Simulation summary

Calculations on the (010) surface of Nb5Te in Cmmm (20.6 Å film) with DFT-r2SCAN yield a calculated band gap Eg of 0.00 eV.
Calculations on a (11-20)-oriented rhombohedral Co2 Ni1 Pd2 surface in R3m (d_slab = 6.5 Å) with DFT-HSE06 yield a calculated band gap Eg of 0.00 eV.